Calculations on InBrCl2 (P4_2/mnm) with r2SCAN+rVV10, averaged at 300 K yield an average effective mass of holes of 1.64 m0. Calculations on GeSi2O6 (Pnma) with r2SCAN+rVV10, averaged at 300 K yield an average effective mass of holes of 2.35 m0. With r2SCAN+rVV10, without spin-orbit coupling, averaged at 300 K, over all directions, we obtain for As2S9 (R32) an average effective mass of holes of 6.72 m0. Calculations on magnesium cadmium tin telluride (Mg27Cd8SnTe36) (P-4m2) with r2SCAN, without spin-orbit coupling, averaged at 300 K, over all directions yield an average effective mass of holes of 1.56 m0. Calculations on CaO (quicklime) (P6_3/mmc) with r2SCAN, averaged at 300 K, over all directions yield an average effective mass of holes of 1.16 m0. Calculations on Zn2Be2Se3S (Pmn2_1) with r2SCAN, without spin-orbit coupling, averaged at 300 K, over all directions yield an average effective mass of holes of 0.64 m0. Calculations on Ba8Bi8AtCl39 (P2) with r2SCAN, without spin-orbit coupling, averaged at 300 K, over all directions yield an average effective mass of holes of 1.01 m0. Calculations on Ga2AlGe3As3O18 (P4_2nm) with r2SCAN+rVV10, averaged at 300 K yield an average effective mass of holes of 1.52 m0. Calculations on LiZnSnSbO6 (R3) with r2SCAN+rVV10, averaged at 300 K yield an average effective mass of holes of 3.55 m0. With r2SCAN+rVV10, averaged at 300 K, we obtain for TlGa3(BO3)4 (P2_1/c) an average effective mass of holes of 3.03 m0. Calculations on LiCuAlBS4 (Pc) with r2SCAN, averaged at 300 K, over all directions yield an average effective mass of holes of 2.49 m0. With r2SCAN+rVV10, without spin-orbit coupling, averaged at 300 K, over all directions, we obtain for Cs4AuI3 (Im-3m) an average effective mass of holes of 1.79 m0. Calculations on ZnBeGe2N4 (Pmn2_1) with a calculation of effective masses (r2SCAN on HSE06's structure, without spin-orbit coupling) yield an average effective mass of holes of 1.14 m0, a smallest principal effective mass of holes of 0.50 m0, a mh* along the heaviest direction of 3.50 m0, a hole density-of-states effective mass of 1.68 m0, a splitting between the top two valence bands at the VBM of 0.17 eV and a minimum splitting between the top two valence bands near the VBM of 0.09 eV. With r2SCAN+rVV10, averaged at 300 K, we obtain for TlAl3(BO3)4 (R32) an average effective mass of holes of 8.06 m0. With r2SCAN+rVV10, averaged at 300 K, we obtain for magnesium zinc oxide (MgZnO2) (Cmmm) an average effective mass of holes of 2.78 m0. With r2SCAN, averaged at 300 K, over all directions, we obtain for lanthanum bismuth aluminum oxide (LaBiAl2O6) (Cmc2_1) an average effective mass of holes of 1.79 m0.